Crystal  Symmetry  Theory  Spin wave stiffness [meV Å²]  Exchange stiffness [pJ/m]
rhombohedral Ac₆BiO₁₂  R3̄  r²SCAN  787  0.91
cubic Ba₂MgTaO₆  Fm3̄m  r²SCAN  707  2.1
rhombohedral KCo₂MnCl₈  R3̄  r²SCAN  649  1.8
Ti3Fe4Ge2Si2  Immm  r²SCAN  222  4.5